Calculated properties

| formula | space group | method | heat of formation [eV atom⁻¹] | measured |
|---|---|---|---|---|
| LaAlN$_{2}$ | P2$_{1}$2$_{1}$2$_{1}$ | r²SCAN | -1.52 | - |
| CuAu$_{2}$TaTe$_{4}$ | P-42m | HSE06 | -0.35 | - |
| Li$_{2}$Cu$_{7}$NbV$_{2}$Te$_{12}$ | Cmm2 | r²SCAN | -0.39 | - |
| MnAl6C5 | P2/c | r²SCAN | -0.12 | - |
| LaBiOSe$_{2}$ | R-3m | r²SCAN+rVV10 | -1.92 | - |
| AlTaO$_{4}$ | P2/c | HSE06 | -3.03 | - |
| Pb$_{2}$MoO$_{4}$ | P2$_{1}$/c | r²SCAN+U | -1.63 | - |
| Pd$_{2}$Cu$_{11}$Zn$_{7}$ | I4/mmm | r²SCAN | -0.17 | - |
| Al6Ge5 | R-3c | r²SCAN | 0.05 | - |
| NaCl-type SiTe | - | r²SCAN+rVV10 | 0.25 | - |
| ScHf$_{2}$B$_{2}$N$_{2}$ | R-3m | optB86b-vdW | -1.63 | - |
| Bi$_{2}$S$_{3}$ | P2$_{1}$/m | r²SCAN+D4 | -0.42 | Bi2S3 (bismuthinite, Pnma): formation enthalpy -143.1 kJ/mol |